Calculated properties

When a V_Sn center in rutile SnO2 is calculated with r²SCAN with HSE06 band edges, the FWHM at 300 K of the luminescence from electron capture by a centre of charge +1 is 0.47 eV.

We ran r²SCAN+rVV10 with HSE06 band edges on a Zr_Ac center in Rb3Ac2BiS6 (space group C2/m, No. 12) (remark: further charges may be stable) and found that its emission FWHM at 300 K for hole capture in charge state 0 is 0.41 eV.

We ran r²SCAN+rVV10 with HSE06 band edges on a P_S center in GeAsS (space group Pnna, No. 52) and found that its FWHM at 300 K of the luminescence from electron capture by a centre of charge 0 is 0.25 eV.

We ran r²SCAN with HSE06 band edges on O on F's site in YOF (space group Pnma) and found that its FWHM at 300 K of the luminescence from electron capture by a centre of charge 0 is 0.72 eV.

When a Ca_i center in Ca3TeO6 (space group P21/c, No. 14) is calculated with r²SCAN with HSE06 band edges (remark: further charges may be stable), the emission FWHM at 300 K for hole capture in charge state 0 is 0.71 eV.

We ran r²SCAN with HSE06 band edges on N on S's site in Ag2InGaS4 (space group I-4) and found that its FWHM at 300 K of the luminescence from electron capture by a centre of charge 0 is 0.25 eV.

When a N_Se center in BaAsSe3 (space group P21/c, No. 14) (at (0.13, 0.19, 0.95) on a 4e lattice site) is calculated with r²SCAN+rVV10 with HSE06 band edges, the FWHM at 300 K of the luminescence from electron capture by a centre of charge 0 is 0.45 eV.

We ran r²SCAN with HSE06 band edges on Ca on Y's site in CaY2ZrO6 (space group R3) (site 3a at 0 0 0.72) and found that its FWHM at 300 K of the luminescence from electron capture by a centre of charge 0 is 0.63 eV.

When a Fe_i center in AlN is calculated with DD-RSH-CAM, the emission FWHM at 300 K for hole capture in charge state 0 is 0.77 eV.

When C vacancy in C20H14O2 (space group P-1) (site 2i at 0.25 0.27 0.47) is calculated with r²SCAN+rVV10 with HSE06 band edges, the FWHM at 300 K of the luminescence from electron capture by a centre of charge +1 is 0.31 eV.

When Ta on Nb's site in Li8TaNb7O24 (space group R3) (site 9b at 0.0 0.5 0.28) is calculated with r²SCAN with HSE06 band edges (remark: further charges may be stable; Its formation energy is below zero at every Fermi level, so either the crystal takes up this defect in bulk, or a competing phase that would limit it isn't listed), the FWHM at 300 K of the luminescence from electron capture by a centre of charge +4 is 0.97 eV.

When a Pt_Ta center in B-Ta2O5 (space group C2/c, No. 15) is calculated with HSE (remark: further charges may be stable), the FWHM at 300 K of the luminescence from electron capture by a centre of charge 0 is 0.72 eV.

When a Cr_Ga center in ZnInGaO4 (space group R3m, No. 160) is calculated with DD-RSH-CAM, the FWHM at 300 K of the luminescence from electron capture by a centre of charge +1 is 0.90 eV.

We ran r²SCAN with HSE06 band edges on a Ga_Ti center in BaTiF6 (space group R-3m, No. 166) (remark: further charges may be stable) and found that its FWHM at 300 K of the luminescence from electron capture by a centre of charge 0 is 0.96 eV.

When Tm on In's site in BaIn2Se4 (space group Fddd) (site 32h at 0.09 0.3 0.25) is calculated with r²SCAN+rVV10 with HSE06 band edges, the emission FWHM at 300 K for hole capture in charge state -2 is 0.39 eV.

We ran r²SCAN+rVV10 with HSE06 band edges on a Pd_Ge center in PdGeS3 (space group C2/m, No. 12) and found that its emission FWHM at 300 K for hole capture in charge state -1 is 0.25 eV.